Calculated properties

At the DD-PBE0 on HSE06 geometries level, phosphorus at the oxygen position (P_O) in baddeleyite-type HfO2 (charge +2, spin 1/2, on the O site with 3 Hf at a mean 2.08 Å, about C1 symmetry, nucleus: Hf with 6 O at 2.04 to 2.20 Å and 1 P at 2.50 Å, 2.5 Å from the atom with the most spin) (remark: this charge is never the stable one; the isotropic part lacks core polarization) shows an isotropic ¹⁷⁷Hf hyperfine coupling a of 9.19 MHz and an axial ¹⁷⁷Hf hyperfine coupling b (A∥ = a + 2b) of 4.72 MHz.